{"compound": "self-supported h-BN sheet one atomic layer thick", "system": "one impact of a neutral 5 eV H atom, incident along the normal, aimed at a point 0.1 Å from the highest B atom, on a line that passes 0.10 Å from B at the top and 1.38 Å from N at the top, slab at 0 K, at the moment of the greatest force on the projectile", "method": "r²SCAN molecular dynamics", "remark": "one trajectory, not a mean", "force F exerted on the projectile [eV/Å]": 25.1, "instantaneous distance of the projectile from the nearest boron atom [Å]": 0.83, "signed depth of the projectile from the uppermost host atom (positive downward) [Å]": -0.82, "projectile kinetic energy Ek [eV]": 0.11}
{"compound": "β-Si₃N₄(0001) with 6.0 NH₂ and 6.0 NH per nm² and a NH₂-for-Cl exchange density of 6.0 nm⁻²", "system": "one impact of a neutral 50 eV Ar atom, incident along the normal, aimed at a point 0.1 Å from the highest Si atom, on a line that passes 1.00 Å from Cl 1.7 Å above the top and 0.10 Å from Si 0.1 Å below the top, slab at 0 K, at the moment of the greatest force on the projectile", "method": "r²SCAN molecular dynamics", "remark": "one trajectory, not a mean", "force F exerted on the projectile [eV/Å]": 42.6, "instantaneous distance of the projectile from the nearest chlorine atom [Å]": 1.59, "signed depth of the projectile from the uppermost host atom (positive downward) [Å]": -2.62, "projectile kinetic energy Ek [eV]": 28.10}
{"compound": "adsorbate-free buckled-dimer Ge(100)-p(2×2) surface", "system": "one impact of a neutral 25 eV Ar atom, incident along the normal, aimed at a point 0.1 Å from the highest Ge atom, on a line that passes 0.10 Å from Ge at the top and 1.87 Å from Ge 1.6 Å below the top, slab at 0 K, at the moment of the greatest force on the projectile", "method": "r²SCAN molecular dynamics", "remark": "one trajectory, not a mean", "force F exerted on the projectile [eV/Å]": 56.5, "instantaneous distance of the projectile from the nearest germanium atom [Å]": 1.49, "projectile kinetic energy Ek [eV]": 4.10}
{"compound": "initially bare monoclinic HfO2(-111), after adding 10.7 HCl per nm²", "system": "one impact of a neutral 25 eV Ar atom, incident along the normal, on a line that passes 1.65 Å from Cl 1.4 Å below the top and 0.67 Å from H 4.0 Å below the top, slab at 0 K, at the moment of the greatest force on the projectile", "method": "r²SCAN molecular dynamics", "remark": "one trajectory, not a mean", "force F exerted on the projectile [eV/Å]": 13.5, "instantaneous distance of the projectile from the nearest oxygen atom [Å]": 1.85, "signed depth of the projectile from the uppermost host atom (positive downward) [Å]": 3.17}